We ran r2SCAN on the (01-18) surface of Fe7Co in R-3m and found that its E_vac − EF is 4.9 eV.
We ran r2SCAN+rVV10 on the (0001) surface of ScTe2 in P-3m1 and found that its E_vac − EF is 6.0 eV.
When the (11-22) surface of AlB2-type YB2 in P6/mmm is calculated with r2SCAN, the E_vac − EF is 3.0 eV.
We ran r2SCAN on the (10-12) surface of YPd2In in P63/mmc and found that its E_vac − EF is 3.7 eV.
When the (301) surface of Zr5N2 in C2/c is calculated with r2SCAN, the E_vac − EF is 3.0 eV.
We ran r2SCAN on the (10-11) surface of BaSn2 in P-3m1 and found that its E_vac − EF is 3.4 eV.
We ran r2SCAN on the (21-30) surface of Zr5Sn3B in P63/mcm and found that its E_vac − EF is 4.3 eV.
We ran r2SCAN on the (012) surface of Fe2CuGe2 in Pmma and found that its E_vac − EF is 4.7 eV.
We ran r2SCAN on the (061) surface of Gd2Ni2In in Cmmm and found that its E_vac − EF is 3.4 eV.
We ran r2SCAN on the (112) surface of SrPtIn in Pnma and found that its E_vac − EF is 3.2 eV.
We ran r2SCAN on the (11-2) surface of La5Pt2O12 in C2/m and found that its E_vac − EF is 4.9 eV.
When the (310) surface of antiperovskite Ti3TlN is calculated with PBEsol, the E_vac − EF is 3.6 eV.
When the (11-20) surface of MnTi3Se6 in R-3 is calculated with r2SCAN, the E_vac − EF is 5.1 eV.
When the (14-50) surface of HgTl6 in R-3 is calculated with r2SCAN, the E_vac − EF is 3.6 eV.
When the (131) surface of SrNiGe2 in Cmcm (nonmagnetic calculation) is calculated with r2SCAN, the E_vac − EF is 3.5 eV.
When the (10-13) surface of TiMoAs2 in P-3m1 is calculated with r2SCAN, the E_vac − EF is 4.6 eV.
When the (11-20) surface of Ti2VMo2 in R-3m is calculated with r2SCAN, the E_vac − EF is 4.4 eV.
We ran r2SCAN+rVV10 on the (301) surface of RbHg2In4 in I4/mmm and found that its E_vac − EF is 3.4 eV.
When the (101) surface of TaMo4 in I4/m is calculated with r2SCAN, the E_vac − EF is 3.8 eV.
When the (11-20) surface of Hf2RuAl3 in P63/mmc is calculated with PBEsol, the E_vac − EF is 4.2 eV.
When the (211) surface of CoPd3 in Pm-3m is calculated with r2SCAN, the E_vac − EF is 4.7 eV.
When the (12-38) surface of Sc3MgAu4 in R-3m is calculated with r2SCAN, the E_vac − EF is 3.5 eV.
We ran r2SCAN on the (21-31) surface of Ho2RuZn3 in R-3m and found that its E_vac − EF is 3.3 eV.
When the (110) surface of D03 Ta3W in Fm-3m is calculated with r2SCAN, the E_vac − EF is 4.8 eV.
We ran r2SCAN on the (-221) surface of YMoN2 in P-1 and found that its E_vac − EF is 2.3 eV.
We ran r2SCAN+rVV10 on the (11-21) surface of W5N6 in P63/mcm and found that its E_vac − EF is 4.8 eV.
When the (010) surface of GdPd in Cmcm is calculated with r2SCAN, the E_vac − EF is 3.0 eV.
We ran r2SCAN+rVV10 on the (10-10) surface of CoAl6Ge2 in P-62m (no spin) and found that its E_vac − EF is 4.1 eV.
When the (201) surface of Sc2AgSi2 in P4/mbm is calculated with PBEsol, the E_vac − EF is 4.1 eV.
When the (100) surface of LaNiIn4 in Cmcm (nonmagnetic calculation) is calculated with r2SCAN+rVV10, the E_vac − EF is 4.0 eV.
We ran r2SCAN on the (113) surface of Sc2CoIn8 in P4/mmm (nonmagnetic calculation) and found that its E_vac − EF is 4.2 eV.
We ran r2SCAN+rVV10 on the (012) surface of Mg5In3 in Fmmm and found that its E_vac − EF is 3.8 eV.